DFT results

[PBEsol ΔSCF on r2SCAN+rVV10 geometries] hydroxylated monoclinic ZrO2(-111) surface (4.5 bridging OH/nm²), surface Zr atom (bonded to 6 O, and to F of the adsorbate; 1.6 Å below the adsorbate-free surface's top heavy atom) beside intact adsorbed octafluorocyclobutane, coverage = 0.75/nm2 (remark: its lab check passed, but had no case like this; less sure for a transition metal in a compound): ΔE_B(Zr 3d5/2) relative to the substrate line = -0.20 eV